Calculated properties

Compound, System, Method, Remark, Result
clean Si(001)-2×1, "reaction GeCl2(g) → GeCl2* (addition to dangling bonds; the Ge atom bridges the two sites) at neighbouring atoms of two dimers in one row (bare Ge and bare Ge), 2.36 nm² cell", r²SCAN+rVV10, "a state with two lone dangling bonds may have a lower, spin-polarized form", "length of the shorter of the two new Ge–Ge bonds in the product 2.53 Å; d_Ge–Ge in the final state (FS), longer of two bonds formed 2.56 Å"
clean Ge(001)-2×1, "reaction Ge2H6(g) → Ge2H5* + H* (dissociative adsorption) at the two atoms of one dimer (bare Ge and bare Ge), 2.56 nm² cell", r²SCAN+rVV10, -, "d_Ge-Ge (new bond, final state) 2.43 Å; product-state bond length of the newly formed H–Ge bond 1.54 Å"